1. a-InGaZnO$_4$ at a low density of 4.75 g/cm³, O atom (bonded to 2 In and 1 Zn; 3.24 Å from the defect) at interstitial H (charge -1; as H on metal; nearest metals Ga at 1.6 Å, In at 2.2 Å, Zn at 3.5 Å, Zn at 3.8 Å and In at 4.0 Å): HSE06 on r2SCAN geometries (remark: such values missed their lab check; a learned potential made the glass; usually not the lowest form at this charge) ¹⁷O QCC (C_Q) 4.32 MHz